Simulation summary

Boltzmann equation in the hybrid HSE06, with Cd's mass set to 200.6 predicts that Cd₃SeS₂ (Imm2, No. 44) (temperature: 300, grain: 20, mass of: Cd, mass: 200.6) has a HSE06 mean phonon thermal conductivity κ_ph from the Boltzmann transport equation for 20 nm grains at 300 K with the mass of one atomic species altered of 1.75 W/mK.
Boltzmann equation in the hybrid HSE06, with Zn's mass set to 24.3 gives ordered Mg₀.₇₅Zn₀.₂₅O (Pm3̄m, No. 221) (temperature: 300, grain: 20, mass of: Zn, mass: 24.3) a HSE06 mean phonon thermal conductivity κ_ph from the Boltzmann transport equation for 20 nm grains at 300 K with the mass of one atomic species altered of 13.17 W/mK.
Boltzmann equation in the hybrid HSE06, with Cd's mass set to 200.6 gives AgCd₂AlS₄ (I4̄2m, No. 121) (temperature: 300, grain: 20, mass of: Cd, mass: 200.6) a HSE06 mean phonon thermal conductivity κ_ph from the Boltzmann transport equation for 20 nm grains at 300 K with the mass of one atomic species altered of 0.77 W/mK.
Boltzmann equation in the hybrid HSE06, with Hg's mass set to 24 gives Lu₂HgO₄ (C2/m, No. 12) (temperature: 300, grain: 20, mass of: Hg, mass: 24.0) a HSE06 mean phonon thermal conductivity κ_ph from the Boltzmann transport equation for 20 nm grains at 300 K with the mass of one atomic species altered of 1.75 W/mK.
Boltzmann equation in the hybrid HSE06, with O's mass set to 127.6 predicts that TmCuO₂ (R3̄m, No. 166) (temperature: 300, grain: 20, mass of: O, mass: 127.6) has a HSE06 mean phonon thermal conductivity κ_ph from the Boltzmann transport equation for 20 nm grains at 300 K with the mass of one atomic species altered of 4.40 W/mK.
Boltzmann equation in the hybrid HSE06, with Mg's mass set to 114.8 gives Mg₃V₂O₈ (R3̄m, No. 166) (temperature: 300, grain: 20, mass of: Mg, mass: 114.8) a HSE06 mean phonon thermal conductivity κ_ph from the Boltzmann transport equation for 20 nm grains at 300 K with the mass of one atomic species altered of 2.07 W/mK.
Boltzmann equation in the hybrid HSE06, with Al's mass set to 93 predicts that monoclinic AlNbO₄ (temperature: 300, grain: 20, mass of: Al, mass: 93.0) has a HSE06 mean phonon thermal conductivity κ_ph from the Boltzmann transport equation for 20 nm grains at 300 K with the mass of one atomic species altered of 4.87 W/mK.
Boltzmann equation in the hybrid HSE06, with S's mass set to 127.6 predicts that PbFCl-type LaSF (temperature: 300, grain: 20, mass of: S, mass: 127.6) has a HSE06 mean phonon thermal conductivity κ_ph from the Boltzmann transport equation for 20 nm grains at 300 K with the mass of one atomic species altered of 2.48 W/mK.
Boltzmann equation in the hybrid HSE06, with Zn's mass set to 28 predicts that ZnBeSi2N4 (I-4) (temperature: 300, grain: 20, mass of: Zn, mass: 28.0) has a HSE06 mean phonon thermal conductivity κ_ph from the Boltzmann transport equation for 20 nm grains at 300 K with the mass of one atomic species altered of 12.75 W/mK.
Boltzmann equation in the hybrid HSE06, with Ca's mass set to 87.6 gives Ca₂Hf₇O₁₆ (R3̄, No. 148) (temperature: 300, grain: 20, mass of: Ca, mass: 87.6) a HSE06 mean phonon thermal conductivity κ_ph from the Boltzmann transport equation for 20 nm grains at 300 K with the mass of one atomic species altered of 2.05 W/mK.